With r2SCAN, we obtain for monoclinic Al6P3Sb2As (Pm) a formation energy from the elements of -0.51 eV per atom. With revPBE+D3, we obtain for monoclinic AlGaO3 a formation energy from the elements of -2.41 eV per atom. Calculations on cubic Sn4SeS3 (Pm-3m) with LDA yield a formation energy from the elements of -0.44 eV per atom. Calculations on rhombohedral InAlAsBi (R3m) with r2SCAN yield a formation energy from the elements of -0.23 eV per atom. With MACE-MPA-0 (machine-learned potential), we obtain for monoclinic Pb4S3Te (C2/m) a formation energy from the elements of -0.49 eV per atom. With PBEsol, we obtain for Al5InP3As3 (Pm) a formation energy from the elements of -0.44 eV per atom. With LDA, we obtain for orthorhombic Fe6Co3PdNi2 (Cmmm) (remark: doubtful: it includes the strain energy of another functional's geometry) a formation energy from the elements of 0.05 eV per atom. With PBE, we obtain for a nanosheet of Hf4PtS8Te2 a formation energy from the elements of -1.15 eV per atom. Calculations on monoclinic Ta4Nb2C3 (Cm) with PBEsol yield a formation energy from the elements of -0.60 eV per atom. With MACE-MPA-0+D3(BJ) (machine-learned potential), we obtain for AlIn7Te2Se3S3 (P3m1) a formation energy from the elements of -0.48 eV per atom. With r²SCAN+D3(BJ), we obtain for a nanosheet of o-silicon phosphide (layer number N = 1) a formation energy from the elements of -0.12 eV per atom. With SevenNet-l3i5 (machine-learned potential), we obtain for orthorhombic PbSn (Pmma) a formation energy from the elements of 0.10 eV per atom. With PBE, we obtain for orthorhombic PtAuSn8 (C222) a formation energy from the elements of -0.17 eV per atom. Calculations on a sheet of W2MoS3Se3 (Cm) (1 layer) with r²SCAN+rVV10 (remark: doubtful: it includes the strain energy of another functional's geometry) yield a formation energy from the elements of -0.76 eV per atom. Calculations on α-cristobalite-like carbon dioxide with PBE (remark: doubtful: it includes the strain energy of another functional's geometry) yield a formation energy from the elements of -0.79 eV per atom. Calculations on trigonal AlBNP (P3m1) with r2SCAN yield a formation energy from the elements of -0.87 eV per atom.